First-principles data

cubic SrTiO3 (Pm-3m) with La on 6.25% of the Sr sites (1.0×10²¹ cm⁻³), periodic array of neutral dopants, at the undoped r2SCAN lattice, no spin-orbit coupling by TASK on r²SCAN geometries (remark: not checked against measurements; forms that distort the whole host were lower) -> mean energy of the La f level in the conduction band (above the valence band edge) 5.45 eV, bottom of the La f level in the conduction band (above the valence band edge) 5.23 eV, top of the La f level in the conduction band (above the valence band edge) 5.56 eV, filling of the La f level in the conduction band 0.0 %, share on La of the La f level in the conduction band 82 %